Computed values

* rubidium silver cerium bromide Rb3Ag2CeBr9 in C2/m, monoclinic: r2SCAN+rVV10 ΔHf -1.51 eV/atom
* Ba3Sb2O7 in I4/mmm, tetragonal: r2SCAN meta-GGA abs. cross section per particle volume (small sphere in water, 400–700 nm) 1.1 μm²/μm³, abs. cross section per particle volume (small sphere in water, 700–1350 nm) 33 μm²/μm³
* magnesium nickel oxide Mg31NiO32 in Pm-3m, cubic: HSE06 hybrid DFT max abs(m) in Ni atomic spheres 1.71 Bohr magnetons
* YbPdPb in P-62m: r2SCAN meta-GGA mean Yb Bader volume 16.7 Å^3, mean Pd Bader volume 23.9 Å^3, mean Pb Bader volume 27.4 Å^3
* PtSiS in P213: HSE06 hybrid DFT calculated Eg (direct) 2.21 eV, calculated energy gap including spin-orbit interaction 1.96 eV, calculated direct gap Eg,dir with spin-orbit coupling included 2.16 eV
* C14H18Cl3NO2S in P21: r2SCAN+rVV10 electron effective mass m* 21.00 m0
* K2CdN12 in C2/m, monoclinic: r2SCAN meta-GGA electron effective mass along the b axis 2.0 m0, electron effective mass along a direction 15° from the reciprocal axis c* 9.7 m0, electron effective mass at 15° from the a axis 23 m0
* Cu2YB2C in I4/mmm, tetragonal: r2SCAN meta-GGA average interband contribution to Im(ε) in the 800–2500 nm range 16
* titanium iridium germanide TiIrGe in Pnma, orthorhombic: r2SCAN meta-GGA bulk modulus K 205 GPa
* Rb4NiSbCl12 in Cmmm: r2SCAN+U+rVV10 hole mass along the b-axis 2.3 m0, a-axis hole effective mass 4.9 m0, c-axis hole mass mh,c 9.9 m0
* ScPSe4 in P-1: r2SCAN+rVV10 elastic stiffness constant C24 -2.1 GPa, elastic stiffness constant C25 0.3 GPa, elastic stiffness constant C26 0.3 GPa, elastic stiffness constant C34 3.4 GPa, elastic stiffness constant C35 0.4 GPa, elastic stiffness constant C36 1.3 GPa
* potassium cobalt uranium selenide KCoUSe3 in Cmcm, orthorhombic: r2SCAN+rVV10 shifted to the HSE06 gap refractive index na at 589 nm 2.99, refractive index n along [010] at λ = 589 nm 2.55, index of refraction along c at a wavelength of 589 nm 4.06
* Pu2RuPb intermetallic in P4/mmm, tetragonal: r2SCAN meta-GGA EFG tensor eigenvalue Vzz for Ru 5.08 ×10²¹ V/m², ηQ(Ru) 0.81, magnitude of e²qQ/h at the Ru site 56.5 MHz, highest ν_NQR(Ru) 15.4 MHz, EFG tensor eigenvalue Vzz for Pb -46.4 ×10²¹ V/m², ηQ(Pb) 0.06
* CrRuIr2 intermetallic in Pmm2, orthorhombic: r2SCAN meta-GGA magnitude of ms(Cr) with SOC 2.23 Bohr magnetons, magnitude of ms(Ru) with SOC 0.55 Bohr magnetons
* yttrium iridium germanide Y3Ir2Ge2 in Pbcm, orthorhombic: r2SCAN meta-GGA ⟨q_Bader⟩(Y) 1.65 e, ⟨q_Bader⟩(Ir) -1.74 e, ⟨q_Bader⟩(Ge) -0.73 e
* Cu2Au8Ga intermetallic in C2/m, monoclinic: r2SCAN meta-GGA intensity reflection coefficient at 450 nm 50 %, intensity reflection coefficient at 550 nm 64 %, intensity reflection coefficient at 633 nm 75 %, intensity reflection coefficient at 650 nm 77 %
* Y2MnCo2 intermetallic in Immm, orthorhombic: r2SCAN meta-GGA DOS(EF) 0.50 per eV per atom
* lanthanum yttrium sulfide La3YS4 in C2/m, monoclinic: r2SCAN meta-GGA unscreened free-carrier plasma energy ħω_p 5.20 eV, minimum Drude plasma frequency over polarization directions 4.97 eV, ħω of the lowest plasmon 12.04 eV, localized surface plasmon resonance quality factor −ε1/ε2 at 633 nm 1.7, solar absorptance at zero transmittance 34 %, visible transmittance T_vis at a film thickness of 10 nm 75 %
* barium indium nitride Ba2InN in Cmcm, orthorhombic: r2SCAN+rVV10 Ba 5d projected DOS at the Fermi level (states/eV per Ba atom) 0.17, In 5s projected DOS at the Fermi level (states/eV per In atom) 0.026, In 5p projected DOS at the Fermi level (states/eV per In atom) 0.92, N 2p projected DOS at the Fermi level (states/eV per N atom) 0.27
* LiMgPdSn-type CoFeMnGe: r2SCAN meta-GGA real part ε1 of the complex permittivity for 633 nm light 13, imaginary permittivity ε″ at 633 nm 16
* lanthanum platinum indium germanide La7Pt5In6Ge3 in P-6, hexagonal: r2SCAN meta-GGA maximum ρλ over the transport axes 145 ×10⁻¹⁶ Ω m²
* FeNi7 intermetallic in Fm-3m, cubic: r2SCAN meta-GGA interband contribution to ε2 at 3 eV 15, interband contribution to ε2 at 5 eV 4.4
* barium zirconium oxide Ba2Zr7O16 in R-3, rhombohedral: GW (G0W0@r2SCAN) calculated Eg (direct) 6.04 eV, quasi-particle pole strength at the valence band top 0.76, quasiparticle weight at the conduction band minimum 0.82, calculated energy gap including spin-orbit interaction 5.77 eV, calculated direct gap Eg,dir with spin-orbit coupling included 6.04 eV
* CuLaPCl in R-3m, rhombohedral: r2SCAN+rVV10 ΔHf -1.56 eV/atom